Crystal; Space group; Theory; Remark; ΔE_mix vs. Im3̄m CrGa₄ and Im3̄m CrAl₄ [meV atom⁻¹]
CrAl₂Ga₂; No. 69; WC; doubtful: it includes the strain energy of another functional's geometry; -11.57